Computed values

amorphous InGaZnO4 of low density (5.24 g/cm³), Ga atom (bonded to 4 O; 3.42 Å from the defect) at interstitial H (charge -1; as H on metal; nearest metals Ga at 1.6 Å, In at 2.7 Å, Ga at 2.7 Å, Ga at 2.9 Å and Zn at 2.9 Å)
functional: r2SCAN meta-GGA
remark: not checked against measurements; a learned potential made the glass; usually not the lowest form at this charge; without the cell's charged background, about 0.2 eV higher per unit of positive charge; with the core hole its sign may differ
Ga 1s binding energy shift without final-state effects, relative to the Ga average in the defect-free film: -0.21 eV
ΔE$_B$(Ga 1s, initial state) with respect to the same site in the defect-free cell: -0.13 eV

cubic boron nitride (BN) (space group F$\bar{4}$3m, cubic), under (111)[1$\bar{1}$0] shear, all other stress components relaxed
functional: r2SCAN meta-GGA
change in volume when sheared to 21% strain: 0.7 %
change in volume when sheared to 24.5% strain: 1.0 %
change in volume when sheared to 28% strain: 1.3 %
change in volume when sheared to 28.9% strain: 1.5 %
change in volume when sheared to 29.3% strain: 1.7 %